Computed values

Formula; Space group; Method; Hole mass (harmonic mean over directions) [m_e]
orthorhombic BiSbF₆; Amm2, orthorhombic; LDA; 2.067